crystal	space group	case	method	remark	BEEF-vdW decomposition energy ΔEd (compound minus competing-phase mixture) [meV/atom]
V2Be3B	P63/mmc	compare: mixture	BEEF-vdW against the same mixture	-	93
Zr2OSe3	P-3m1	compare: mixture	BEEF-vdW against the same mixture	-	36
Os2HfSn	Fm-3m	compare: mixture	BEEF-vdW against the same mixture	-	97
ScNbAl4	F-43m	compare: mixture	BEEF-vdW against the same mixture	-	29
Ta2NiB2	P4/mbm	compare: mixture	BEEF-vdW against the same mixture	-	49
LaY3P4	R-3m	compare: mixture	BEEF-vdW against the same mixture	-	12
ordered Sr0.5Ca0.5HfO3	R3	compare: mixture	BEEF-vdW against the same mixture	-	44
chalcopyrite CuBSe2	I-42d	compare: mixture	BEEF-vdW against the same mixture	-	57
Ti5As6	P-31m	compare: mixture	BEEF-vdW against the same mixture	-	50
YRhTe	F-43m	compare: mixture	BEEF-vdW against the same mixture	-	-31
Nb3Si	Cmcm	compare: mixture	BEEF-vdW against the same mixture	-	54
Nb2FeC	P63/mmc	compare: mixture	BEEF-vdW against the same mixture	-	209
Li7Si2O6(AsO4)	Cm	compare: mixture	BEEF-vdW against the same mixture	-	21
ordered Na0.5Li0.5BaF3	P21/c	compare: mixture	BEEF-vdW against the same mixture	relaxed again to a b axis 9% longer than its try's	33